First-principles data

r²SCAN gives a neutral Ba vacancy (8-fold site) in Ba3GeO5 in I4/mcm (36-atom cell) (remark: doubtful) a net spin moment of the cell of 2 μB.

r2SCAN+SOC predicts that a (100) film of ThCu2Ge2 (thickness: approx. 8 Å, indexing: ordered cell, substitution: Ni for outermost Cu) (remark: doubtful) has a density of states within about 0.2 eV of the Fermi level of 0.613 states/eV per atom.